First-principles data

[DFT-PBEsol] RuZr, (110)-oriented slab, about 11 Å thick, with molybdenum in place of the outermost ruthenium: mean distance to the nearest neighbour = 2.795 Å, height between the outermost atoms = 9.204 Å, distance from a replaced site to the nearest atom of the rest of the film = 2.797 Å
[DFT-PBE] GaAl3AsSb3 (R3m), (11-20) surface, 10.8 Å film: mean distance to the nearest neighbour = 2.599 Å, distance between the film's outermost nuclei = 9.374 Å, shortest distance between two atoms = 2.440 Å
[DFT-PBE] In8Se4TeS3, free-standing 2D crystal: mean distance to the nearest neighbour = 2.633 Å, height between the outermost atoms = 5.688 Å, lattice constant a = 8.079 Å, mean distance from S to its 3 nearest neighbours = 2.569 Å, mean distance from Te to its 3 nearest neighbours = 2.841 Å
[DFT-PBE] Ca2N, (11-20)-oriented slab, about 9 Å thick, with strontium in place of the outermost calcium: mean distance to the nearest neighbour = 2.330 Å, height between the outermost atoms = 7.520 Å, distance from a replaced site to the nearest atom of the rest of the film = 2.323 Å
[DFT-PBE] scheelite-type KO4I, (001) facet, 9.7 Å thick: mean distance to the nearest neighbour = 1.978 Å, distance between the film's outermost nuclei = 8.512 Å, shortest distance between two atoms = 1.794 Å
[DFT-r2SCAN] rammelsbergite (NiAs2) (Pnnm), (001) surface, 7.1 Å film: mean distance to the nearest neighbour = 2.271 Å, distance between the film's outermost nuclei = 5.250 Å, shortest distance between two atoms = 2.251 Å
[DFT-r2SCAN] NiSi (Pmmn), (010) surface, 8.1 Å film: mean distance to the nearest neighbour = 2.296 Å, distance between the film's outermost nuclei = 6.431 Å, shortest distance between two atoms = 2.261 Å
[DFT-r2SCAN] trigonal MgCdS2 (P3m1), (11-20) facet, 6.1 Å thick: mean distance to the nearest neighbour = 2.420 Å, distance between the film's outermost nuclei = 4.435 Å, shortest distance between two atoms = 2.370 Å
[DFT-PBE] hexagonal WPb2 (P6222), (0001) facet, 7.6 Å thick: mean distance to the nearest neighbour = 2.906 Å, distance between the film's outermost nuclei = 5.589 Å, shortest distance between two atoms = 2.729 Å
[DFT-PBEsol] AlFe2Si (Fm-3m), (110) surface, 5.9 Å film (remark: doubtful): mean distance to the nearest neighbour = 2.383 Å, distance between the film's outermost nuclei = 4.423 Å, shortest distance between two atoms = 2.355 Å
[DFT-PBEsol] CoAuSi2 (Pmn21), (100) surface, 5.2 Å film: mean distance to the nearest neighbour = 2.259 Å, distance between the film's outermost nuclei = 3.640 Å, shortest distance between two atoms = 2.189 Å
[DFT-PBEsol] cubic MnPd2Li (Fm-3m), (110) facet, 8.5 Å thick: mean distance to the nearest neighbour = 2.571 Å, distance between the film's outermost nuclei = 7.108 Å, shortest distance between two atoms = 2.521 Å
[DFT-r2SCAN] rhombohedral Hg4ZnTe5 (R3m), (11-20) facet, 9.1 Å thick: mean distance to the nearest neighbour = 2.726 Å, distance between the film's outermost nuclei = 7.626 Å, shortest distance between two atoms = 2.599 Å
[DFT-PBEsol] monoclinic AlBNP (Cm), (010) facet, 7.7 Å thick: mean distance to the nearest neighbour = 1.737 Å, distance between the film's outermost nuclei = 7.285 Å, shortest distance between two atoms = 1.421 Å
[DFT-PBEsol] NiIn2 (I4/mcm), (100) surface, 9.5 Å film: mean distance to the nearest neighbour = 2.605 Å, distance between the film's outermost nuclei = 8.496 Å, shortest distance between two atoms = 2.601 Å
[r²SCAN+D3(BJ)] rhombohedral CdGeBr6 (R3), free-standing 2D crystal, 3 ML: mean distance to the nearest neighbour = 2.532 Å, height between the outermost atoms = 15.25 Å, mean spacing of the layers = 6.145 Å